triclinic C4N5S3 (P-1) | rVV10 | E_f 0.3 eV atom⁻¹
rhombohedral Ag2TaNbO6 (R3) | MACE-MPA-0 (machine-learned potential) | E_f -2.0 eV atom⁻¹
La3Ag2NiSn3 (P-62m) | DFT-HSE06 | E_f -0.6 eV atom⁻¹
Sn8GeC7 (P-4) | DFT-r2SCAN | E_f 0.8 eV atom⁻¹